formula	space group	case	theory	remark	ΔE‡(H2* dissociation, MLIP//MLIP) [eV]	H2 dissociation TS energy from a machine-learning potential on structures it optimized [eV]	E_ads(dissociated H2, adjacent fragments, MLIP//MLIP) [eV]
Ni7GaAs2	I4/mmm	(1 1 8) surface	PET-MAD, on structures that it relaxed and DFT didn't	on (118), nearest to Ni	0.20	-0.37	-0.53